Simulation summary

r2SCAN+SOC predicts that the Ca-Ru-Ga compound CaRu$_{2}$Ga$_{3}$ (space group Cmcm) has a density of states within about 0.4 eV of the Fermi energy of 0.543 states/eV per atom.

HSE12s gives the (010) surface of Y-Ir-Ni compound Y$_{2}$IrNi (space group Amm2) (3.9 Å thick layer) a density of states within about 0.2 eV of the Fermi energy of 0.508 states/eV per atom.